Computed values

r2SCAN on r2SCAN+rVV10 geometries run on hydroxylated monoclinic HfO2(-111), with 2.3 terminal OH and 2.3 bridging OH per nm², Cl atom (in Cl2OV; bonded to V, and to Hf of the surface) of the adsorbed product of the step O-H* + VOCl3 → O-VOCl2* + HCl, coverage 0.76 per nm² (remark: the product may have lower forms) finished: ground-state Bader charge of Cl = -0.59 e, Bader charge on Cl in the core-hole state, including the charge of the hole = 0.05 e, adsorbate's uptake of Bader electrons in response to core ionisation (overstates the charge transfer) = 0.26